First-principles data

## Pn-3m Cu2O(110) on I-42m Cu2CdSnTe4(001)
r2SCAN+rVV10 with HSE06 band edges results
remark: this method missed its lab check
valence band step from the substrate to the film: -0.29 eV

## BaTiO3(100) [Amm2] on a BaZnOS(010) [Cmcm] substrate
r2SCAN+rVV10 with HSE06 band edges results
valence band step from the substrate to the film: -0.80 eV
conduction band step from the substrate to the film: -0.67 eV

## InAs(100) [F-43m] on a ZnSnAs2(100) [I-42d] substrate, fit 3
r2SCAN+rVV10 with HSE06 band edges results
remark: not checked against measurements
valence band step from the substrate to the film: -0.11 eV
conduction band step from the substrate to the film: -0.46 eV

## KNbO3(100) [Amm2] on an Ag2ZnSnS4(001) [I-42m] substrate
r2SCAN+rVV10 with HSE06 band edges results
valence band step from the substrate to the film: -1.80 eV
conduction band step from the substrate to the film: 0.16 eV

## Fddd BaAu2P4(001) on F-43m CdTe(110)
r2SCAN+rVV10 with HSE06 band edges results
valence band step from the substrate to the film: 0.95 eV
conduction band step from the substrate to the film: 0.42 eV

## Fm-3m MgS(100) on R-3m Ge4As2Te7(0001)
r2SCAN+rVV10 with HSE06 band edges results
valence band step from the substrate to the film: -1.43 eV
conduction band step from the substrate to the film: 2.29 eV

## LaAlO3(11-20) [R-3c] on a Bi4Si3O12(110) [I-43d] substrate
r2SCAN+rVV10 with HSE06 band edges results
remark: this method missed its lab check
valence band step from the substrate to the film: 0.27 eV
conduction band step from the substrate to the film: 0.87 eV

## Fd-3m MgAl2O4(100) on P4/nmm LiOH(001)
r2SCAN+rVV10 with HSE06 band edges results
remark: this method missed its lab check
valence band step from the substrate to the film: 0.09 eV
conduction band step from the substrate to the film: 1.17 eV

## FeSe2(101) [Pnnm] on a CaHI(001) [P4/nmm] substrate
r2SCAN+rVV10 with HSE06 band edges results
valence band step from the substrate to the film: 1.56 eV
conduction band step from the substrate to the film: -0.80 eV

## C(100) [Fd-3m] on a Sr3Sn2O7(100) [Cmcm] substrate
r2SCAN+rVV10 with HSE06 band edges results
valence band step from the substrate to the film: 1.78 eV
conduction band step from the substrate to the film: 2.96 eV

## Pnnm FeSe2(101) on F-43m ZnSe(110)
r2SCAN+rVV10 with HSE06 band edges results
valence band step from the substrate to the film: 0.43 eV
conduction band step from the substrate to the film: -0.36 eV

## SiC(110) [F-43m] on a Bi2Te3(0001) [R-3m] substrate
r2SCAN+rVV10 with HSE06 band edges results
valence band step from the substrate to the film: -0.95 eV
conduction band step from the substrate to the film: 1.19 eV

## Cd2GeAs4(001) [Pnma] on an Er2O2Se(01-11) [P-3m1] substrate
r2SCAN+rVV10 with HSE06 band edges results
remark: 4f levels left out
valence band step from the substrate to the film: 0.90 eV
conduction band step from the substrate to the film: -1.34 eV

## FeSe2(010) [Pnnm] on a K2PdCl4(001) [P4/mmm] substrate
r2SCAN+rVV10 with HSE06 band edges results
valence band step from the substrate to the film: 0.35 eV
conduction band step from the substrate to the film: -1.14 eV

## InGaAs2(001) [P-4m2] [zincblende (100)] on a ZnGeAs2(100) [I-42d] substrate, fit 3
hybrid DFT (HSE06) results
remark: not checked against measurements
valence band step from the substrate to the film: -0.01 eV

## Bi2Te2Se(0001) [R-3m] on a Li3N(10-10) [P6/mmm] substrate
r2SCAN+rVV10 with HSE06 band edges results
remark: this method missed its lab check
valence band step from the substrate to the film: -0.33 eV
conduction band step from the substrate to the film: -2.09 eV

## MgBr2(0001) [P-3m1] on a Bi2Se3O10(110) [C2/c] substrate
r2SCAN+rVV10 with HSE06 band edges results
remark: this method missed its lab check
valence band step from the substrate to the film: 0.05 eV
conduction band step from the substrate to the film: 1.06 eV

## P63/mmc GaSe(0001) on R-3m Bi2Te3(0001)
r2SCAN+rVV10 with HSE06 band edges results
valence band step from the substrate to the film: -0.20 eV
conduction band step from the substrate to the film: 1.51 eV

## Cu2MgSiSe4(010) [Pmn2_1] on a BiCuS2(001) [Pnma] substrate
r2SCAN+rVV10 with HSE06 band edges results
remark: this method missed its lab check
valence band step from the substrate to the film: 0.15 eV

## BiSe2(10-1) [C2/m] on a Te(10-10) [P3_121] substrate
r2SCAN+rVV10 with HSE06 band edges results
valence band step from the substrate to the film: -0.59 eV
conduction band step from the substrate to the film: -0.24 eV

## BiOF(001) [P4/nmm] on a Pb2ZrTiO6(110) [I4mm] [perovskite (100)] substrate
r2SCAN+rVV10 with HSE06 band edges results
valence band step from the substrate to the film: -1.94 eV
conduction band step from the substrate to the film: -0.97 eV

## F-43m BeTe(110) on R-3m Bi2Te3(0001)
r2SCAN+rVV10 with HSE06 band edges results
valence band step from the substrate to the film: 0.00 eV
conduction band step from the substrate to the film: 2.30 eV

## Bi2OS2(001) [P4/nmm] on a Cu3NbSe4(100) [P-43m] substrate
r2SCAN+rVV10 with HSE06 band edges results
valence band step from the substrate to the film: -0.06 eV
conduction band step from the substrate to the film: -1.54 eV

## P-4m2 AlInP2(001) [zincblende (100)] on I-42d MgGeP2(001), fit 2
hybrid DFT (HSE06) results
remark: not checked against measurements
valence band step from the substrate to the film: 0.03 eV
conduction band step from the substrate to the film: 0.13 eV

## I-42d CuAlSe2(101) on I-42d ZnSnP2(101), fit 2
r2SCAN+rVV10 results
remark: this method missed its lab check
valence band step from the substrate to the film: -0.14 eV
conduction band step from the substrate to the film: 0.09 eV

## ZnSnP2(100) [I-42d] on an InP(100) [F-43m] substrate, fit 2
hybrid DFT (HSE06) results
remark: not checked against measurements
valence band step from the substrate to the film: 0.13 eV

## MgGeAs2(001) [I-42d] on a CdSnP2(100) [I-42d] substrate, fit 3
r2SCAN+rVV10 with dielectric-dependent hybrid r2SCAN band edges results
remark: not checked against measurements
valence band step from the substrate to the film: 0.12 eV

## Ge4As2Te7(0001) [R-3m] on a NiCl2(0001) [R-3m] substrate
r2SCAN+rVV10 with HSE06 band edges results
valence band step from the substrate to the film: 2.96 eV
conduction band step from the substrate to the film: -1.15 eV

## BaTiSi3O9(11-20) [P-6c2] on a FeSe2(001) [Pnnm] substrate
r2SCAN+rVV10 with HSE06 band edges results
valence band step from the substrate to the film: -3.17 eV
conduction band step from the substrate to the film: 0.34 eV

## BiOI(001) [P4/nmm] on a ZnRh2O4(100) [Fd-3m] substrate
r2SCAN+rVV10 with HSE06 band edges results
remark: this method missed its lab check
valence band step from the substrate to the film: -1.37 eV
conduction band step from the substrate to the film: -2.40 eV

## ZnSnP2(110) [I-42d] on a HgCdTe2(100) [P-4m2] [zincblende (110)] substrate
r2SCAN+rVV10 with HSE06 band edges results
remark: this method missed its lab check
valence band step from the substrate to the film: -0.08 eV

## BP(111)B [F-43m] on a KLaO2(0001) [R-3m] substrate
r2SCAN+rVV10 with HSE06 band edges results
valence band step from the substrate to the film: -0.88 eV
conduction band step from the substrate to the film: -4.07 eV